Calculated properties

GeScBiS$_{2}$Te$_{2}$ (space group Imm2, orthorhombic), superlattice with a 1 + 1 repeat / DFT-PBEsol / formation energy -0.6 eV/atom
BaAg$_{2}$ (space group P6/mmm, hexagonal) / PBEsol+D3(BJ) / formation energy -0.2 eV/atom